DFT results

Al on Hf's site next to Ti on Hf's site in HfZrO4 (Pc) (polar orthorhombic phase, Hf and Zr in alternate (001) planes, charge -2, spin 1/2, about C1 symmetry, nucleus: Al with 6 O at 1.89 to 2.10 Å, part of the defect, 3.61 Å from the atom with the most spin) was studied in r²SCAN on HSE06 geometries (remark: the isotropic part lacks core polarization), where its ²⁷Al Fermi contact coupling A_iso equals 0.60 MHz and its b(²⁷Al) = (A∥ − A_iso)/2 equals 0.46 MHz. Within DFT-HSE06, N incorporated on the O sublattice complexed with In incorporated on the Hf sublattice (N_O–In_Hf) in monoclinic HfO₂ (P2₁/c) (charge +1, spin 1/2, on the O site with 3 Hf at a mean 2.08 Å, about C1 symmetry, nucleus: Hf with 7 O at 2.05 to 2.27 Å, 3.08 Å from the atom with the most spin) (remark: the isotropic part lacks core polarization) is found to have a ¹⁷⁷Hf isotropic hyperfine parameter a_iso of 16.5 MHz and a dipolar ¹⁷⁷Hf hyperfine coupling constant T (A∥ = a_iso + 2T) of 1.49 MHz. Within DFT-HSE06, interstitial H near the interface of nitrided SiO₂ on 4H-SiC(11-20) (3.7 Å into the 4H-SiC from interface 1, bonded to 1 C + 1 Si at charge +1, bonded to 3 Si at charge -1) (remark: one site in one model; a metastable level; this method missed its lab check) is found to have a thermodynamic transition level ε(0/-1) relative to the valence band maximum of amorphous SiO₂ of 3.79 eV and an EC − Et (0/-1, a-SiO₂) of 3.68 eV. Within DFT-r2SCAN, Si incorporated on the In sublattice complexed with Mo incorporated on the In sublattice (Si_In–Mo_In) in bixbyite In₂O₃ (charge +2, C1 symmetry, atom: the defect's Si, with 4 O as neighbours) is found to have a single-atom spring constant k_max along the stiffest direction with all other atoms clamped of 35.0 eV/Å², an on-site IFC (intermediate axis, other atoms fixed) of 32.5 eV/Å² and a smallest eigenvalue of the on-site force-constant matrix with all other atoms held fixed of 26.6 eV/Å². Within r²SCAN + T-matrix and Boltzmann transport, interstitial Fe in alpha-Al2O3 (R-3c) (charge +1, 3 unpaired electrons, no free-carrier scattering, 1e20 defects/cm³, averaged over directions) (remark: this method missed its lab check on dopants that give free carriers; the defect's scattering is probably a little low; leaves out scattering by the defect's spin or reorientation) is found to have a reduction in lattice thermal conductivity at room temperature of 29 % and an excess thermal resistivity at room temperature of 10 m K/kW. An ordered monolayer of the carboxylic acid C8H8O2 (R-COOH → RCOO* + H*, R = benzyl, H* on a surface anion) on bare w-ZnO(10-10) (2.39 molecules per nm², 2 per cell) was studied in rev-vdW-DF2, where its average number of molecule–surface bonds equals 2 per molecule and its average O–Zn bond length (molecule–surface) equals 2.03 Å. Within DFT-PBEsol, the band of the O-H stretch of weakly hydrogen-bonded OH bonded to Ga and In (one mode per cell) at the reacting site after the step O-H* + O-SiMe2(NMe2)* → (O)2SiMe2* + HNMe2 (earlier: SiMe2(NMe2)2 binds at O-H and loses NMe2 as HNMe2) on amorphous InGaZnO₄ surface with 6.9 OH groups per nm² (1.2 nm² cell) (remark: not checked against measurements; one small patch, and a learned potential made the glass; the product may have lower forms; rough, from few k-points) is found to have an IIR per cell (in-plane, x + y) of 400 km/mol. Within HSE06 on r²SCAN geometries, a Ga atom (with a share of the trapped electrons; neighbours O at 1.84, 1.97 and 1.98 Å; nearest metal Ga at 2.41 Å; 3.88 Å from the defect) at interstitial H (charge -1; as a hydroxyl; nearest metals Ga at 2.4 Å, Ga at 2.6 Å, Ga at 2.7 Å, Zn at 3.0 Å and Ga at 3.2 Å) in non-crystalline Ga-Zn oxide of metal composition Ga:Zn = 5:1 (remark: such values missed their lab check; a learned potential made the glass; metals trap two of the electrons) is found to have a C_Q (e²qQ/h) of ⁷¹Ga of -33.9 MHz and an electric field gradient asymmetry parameter of 0.50.